Computed values

Q: What does Boltzmann equation in r2SCAN give for HfGeO4 [I41/a] (temperature: 300)?
A: The avg. lattice thermal conductivity (LTC) at 300 K with the r2SCAN meta-GGA is 12.4 W/(m·K), the κ_lat along the lowest-conductivity axis (T = 300 K, BTE, r²SCAN) is 9.62 W/(m·K), the κ_L,max/κ_L,min at 300 K (r2SCAN, BTE) is 1.43, the r2SCAN BTE mode-averaged phonon linewidth normalized by frequency at 300 K is 1.08 % and the wave-like tunneling fraction of the lattice thermal conductivity at 300 K from the Boltzmann transport equation with r2SCAN is 3.01 %.

Q: What does Boltzmann equation in r2SCAN give for magnesium hydride (MgH₂) [P3̄1m, no. 162] (temperature: 300)?
A: The avg. lattice thermal conductivity (LTC) at 300 K with the r2SCAN meta-GGA is 19.7 W/(m·K), the κ_lat along the lowest-conductivity axis (T = 300 K, BTE, r²SCAN) is 19.65 W/(m·K), the κ_L,max/κ_L,min at 300 K (r2SCAN, BTE) is 1.01, the r2SCAN BTE mode-averaged phonon linewidth normalized by frequency at 300 K is 1.10 % and the wave-like tunneling fraction of the lattice thermal conductivity at 300 K from the Boltzmann transport equation with r2SCAN is 0.95 %.

Measurements on BeO (P63mc) find a thermal conductivity of 2.2 W/(cm K) (ceramic, 99.5% BeO).
Q: What does Boltzmann equation in r2SCAN give for wurtzite beryllia (temperature: 300)?
A: The avg. lattice thermal conductivity (LTC) at 300 K with the r2SCAN meta-GGA is 380.0 W/(m·K), the κ_lat along the lowest-conductivity axis (T = 300 K, BTE, r²SCAN) is 373.05 W/(m·K), the κ_L,max/κ_L,min at 300 K (r2SCAN, BTE) is 1.03, the r2SCAN BTE mode-averaged phonon linewidth normalized by frequency at 300 K is 0.18 % and the wave-like tunneling fraction of the lattice thermal conductivity at 300 K from the Boltzmann transport equation with r2SCAN is 0.03 %.

Task: estimate the Boltzmann equation in r2SCAN result for Cd3Sb2O8 [I41/a] (temperature: 300).
Answer: avg. lattice thermal conductivity (LTC) at 300 K with the r2SCAN meta-GGA 1.76 W/(m·K), κ_lat along the lowest-conductivity axis (T = 300 K, BTE, r²SCAN) 1.67 W/(m·K), κ_L,max/κ_L,min at 300 K (r2SCAN, BTE) 1.16, average frequency-normalised phonon broadening at 300 K at the r2SCAN level 3.9 % and wave-like tunneling fraction of the lattice thermal conductivity at 300 K from the Boltzmann transport equation with r2SCAN 33.32 %